Calculated properties

When dicarbonyl(methylcyclopentadienyl)(nitrosyl)molybdenum adsorbed on bare tungsten(110) (1.13 nm² cell) is calculated with rev-vdW-DF2//r2SCAN+rVV10 (remark: this method missed its lab check on desorption; the adsorbed molecule has a nearly broken bond), the non-dissociative adsorption energy (negative if bound) is -6.22 eV.
We ran optB88-vdW//r2SCAN+rVV10 on tetrakis(dimethylamido)hafnium adsorbed on a full inhibitor layer of hexamethyldisilazane (bound by SiMe3(NHSiMe3) + H* → SiC3H9* + SiC3H11N; 2.5 per nm²), less one molecule per cell, on amorphous HfO2 with 6.7 OH per nm² (1.19 nm² cell) (remark: not checked against measurements; one patch of a glass that a learned potential made) and found that its non-dissociative adsorption energy (negative if bound) is -1.33 eV.
When 3-hexyne adsorbed on methylated amorphous SiO₂ with 2.8 × 10¹⁴ Si-CH₃/cm² and 1.4 × 10¹⁴ OH/cm² (SiOCH model) (1.45 nm² cell) is calculated with rev-vdW-DF2//r2SCAN+rVV10 (remark: not checked against measurements; one patch of a glass that a learned potential made; the slab may have a lower form), the non-dissociative adsorption energy (negative if bound) is -0.73 eV.
When bis(ethylcyclopentadienyl)ruthenium adsorbed on a full inhibitor layer of trichloro(propyl)silane (bound by Si(nPr)Cl3 + H* → SiC3H7Cl2* + HCl; 2.6 per nm²), less one molecule per cell, on amorphous Si₃N₄ film surface with NH₂ and NH site densities of 4.3 and 4.3 nm⁻², respectively (1.16 nm² cell) is calculated with optB88-vdW//r2SCAN+rVV10 (remark: not checked against measurements; one patch of a glass that a learned potential made; the slab has a lower form), the non-dissociative adsorption energy (negative if bound) is -0.99 eV.
We ran r2SCAN+rVV10 on methoxo(methyl)bis(methylcyclopentadienyl)hafnium adsorbed on a full inhibitor layer of acetic acid (bound by AcOH → C2H3O2* + ½ H2; 7.6 per nm²), less one molecule per cell, on bare Ru(0001) (1.57 nm² cell) (remark: not checked against measurements) and found that its non-dissociative adsorption energy (negative if bound) is -0.62 eV.
We ran HSE06-D3(BJ)//r2SCAN+rVV10 on MoO2Cl2 adsorbed on a full inhibitor layer of butyltrihydroxysilane (bound by Si(nBu)(OH)3 + OH* → SiC4H11O3* + H2O; 3.6 per nm²) on amorphous Al2O3 with 7.2 OH per nm² (1.11 nm² cell) (remark: not checked against measurements; includes a rearrangement of the surface; one patch of a glass that a learned potential made; the slab has a lower form) and found that its non-dissociative adsorption energy (negative if bound) is -0.76 eV.